DFT results

## FrK₂Ag₃As₂ (space group R3̄m)
r²SCAN+rVV10 results
EFG Vzz (Ag): -19.1 ×10²¹ V/m²
silver electric field gradient (EFG) asymmetry parameter: 0.05
EFG Vzz (As): 4.21 ×10²¹ V/m²
arsenic electric field gradient (EFG) asymmetry parameter: 0.00
As quadrupolar coupling constant CQ (absolute value): 31.7 MHz
highest zero-field quadrupole resonance frequency of the As nuclei: 15.8 MHz

## Hf₂TiPd₄As₄ (space group Pm)
r²SCAN results
formation energy: -0.82 eV per atom

## CaEuPd₄Tl₂ (space group P6̄m2), europium-151 Mössbauer spectra
r²SCAN results
Eu isomer shift δ (vs. EuF₃): -6.1 mm/s
e²qQ for Eu: -8.85 mm/s
EFG Vzz (Eu): -7.04 ×10²¹ V/m²
europium electric field gradient (EFG) asymmetry parameter: 0.00

## CsScSnI6 (space group P312)
r²SCAN+rVV10 results
energy separation ΔE to the next valence band: 0.71 eV

## Zn₅Ga₂Al (space group Pbam)
r²SCAN results
wavelength of the reflectance dip: 640 nm
reflectivity at the dip wavelength: 79 %

## MgZn₂N₂ (space group P3̄m1)
r²SCAN results
G-modulus: 65.8 GPa
E: 171 GPa
Poisson ratio (ν): 0.30
ρ: 5.60 g/cm3
hydrostatic bulk modulus: 142 GPa
elastic anisotropy (universal index): 2.1

## La₂AlSn (space group P2₁/m)
r²SCAN results
elastic constant C11: 105 GPa
elastic constant C12: 26.1 GPa
elastic constant C13: 38.3 GPa
elastic constant C22: 106 GPa
elastic constant C23: 34.4 GPa
elastic constant C33: 89.2 GPa

## C₆H₆BBrO₂ (space group P1̄)
r²SCAN+rVV10 results
mean C Bader volume: 11.4 Å^3
mean H Bader volume: 4.9 Å^3
mean B Bader volume: 2.0 Å^3
mean O Bader volume: 17.4 Å^3
mean Br Bader volume: 37.5 Å^3

## La₉Ru₂Ir₄ (space group P3̄c1)
r²SCAN results
EFG Vzz (Ru): -6.54 ×10²¹ V/m²
ruthenium electric field gradient (EFG) asymmetry parameter: 0.00
Ru quadrupolar coupling constant CQ (absolute value): 72.7 MHz
highest zero-field quadrupole resonance frequency of the Ru nuclei: 21.8 MHz

## MgZr₂Nb (space group P4/mmm)
r²SCAN results
resistivity × MFP, worst axis: 16.9 ×10⁻¹⁶ Ω m²

## TlAgSe (space group Pnma)
r²SCAN results
EFG Vzz (Tl): 3.65 ×10²¹ V/m²
thallium electric field gradient (EFG) asymmetry parameter: 0.35
EFG Vzz (Ag): 6.64 ×10²¹ V/m²
silver electric field gradient (EFG) asymmetry parameter: 0.24
EFG Vzz (Se): -7.08 ×10²¹ V/m²
selenium electric field gradient (EFG) asymmetry parameter: 0.00

## Ti₂PdN (space group Cmcm)
r²SCAN results
mean Ti Bader volume: 9.6 Å^3
mean Pd Bader volume: 20.2 Å^3
mean N Bader volume: 11.2 Å^3

## Sc₆Cu₅Zn (space group Cmmm)
r²SCAN results
scandium 3d occupation number per atom: 2.0
Sc 3d-band center vs. EF (occupied states): -1.86 eV
copper 3d occupation number per atom: 9.7
Cu 3d-band center vs. EF (occupied states): -3.35 eV
zinc 3d occupation number per atom: 9.9
Zn 3d-band center vs. EF (occupied states): -7.34 eV

## CrFe₆Ge (space group P4/mmm)
r²SCAN results
germanium 4p occupation number per atom: 3.4
Ge 4p-band center vs. EF (occupied states): -4.67 eV

## SrCaFeNbO₆ (space group F4̄3m)
r²SCAN+U results
ρ: 5.00 g/cm3

## Ca₂PtSi₃ (space group P6/mmm)
r²SCAN results
3d-projected local density of states at the Fermi level per eV per calcium atom: 0.19
5d-projected local density of states at the Fermi level per eV per platinum atom: 0.14
3p-projected local density of states at the Fermi level per eV per silicon atom: 0.27